Computed values

HSE06 gives B on the Si site near the interface of SiO2 on Si3N4 (0.8 Å into the amorphous SiO2 from interface 2, at a site bonded to 1 N + 3 O, Fermi level at the VBM of amorphous Si3N4, against α-rhombohedral B and Si) (remark: one site in one model; not checked against measurements) a formation energy (q = +1) of 3.74 eV, a formation energy (q = 0) of 3.17 eV and a formation energy (q = -1) of 3.54 eV.
rev-vdW-DF2 predicts that IrF6* dissociation to IrF5* + F* on Al/Ir(211) with 3.7 Al atoms/nm² (1.09 nm² cell) (remark: this method missed its lab check on clean surfaces' barriers; the surface itself rearranges) has a transition-state energy relative to the gas-phase reactant of -5.49 eV.